Calculated properties

r²SCAN run on Ta substituting for Si at the Σ11 (113)[1-10] symmetric tilt grain boundary in fluorite NiSi2, substituting for Si on the boundary plane, one solute atom per 0.72 nm² (remark: not checked against measurements) finished: segregation energy from its most stable form, off the lattice sites beside an empty Si site, in bulk NiSi2 (negative if bound) = -1.58 eV
r²SCAN run on C_Si at the coincidence-site-lattice interface between Si-terminated NiSi2(111) and O-terminated α-quartz SiO2(0001), one solute atom per 0.88 nm², matched at 7:4 surface cells, rotated by 19.1°, SiO2 strained by 2.4% and 2.4% (remark: not checked against measurements; an idealized interface, with no sites tried inside the SiO2; the partner has distorted) finished: segregation energy from its most stable form, off the lattice sites beside an empty Si site, in bulk NiSi2 (negative if bound) (most stable site) = -2.24 eV